initially bare amorphous InGaZnO4, after adsorbing 15.5 H per nm², 1.16 nm² cell by RPBE//r2SCAN+rVV10 (remark: a rebuilt layer, which a real surface needn't reach; electrons probably enter the slab's conduction band, so it's sensitive to the cell and method; one patch of a glass that a learned potential made) => shift of the vacuum level from the unmodified surface (against the potential deep in the slab) -0.62 eV
N2 adsorbed on amorphous SiO2 with 4.1 OH per nm², coverage 0.69 per nm², intact by r2SCAN+rVV10 (remark: this method missed its lab check; one small patch, and a learned potential made the glass; the surface is metastable, as it has a lower form) => adsorption energy (negative if bound) -0.23 eV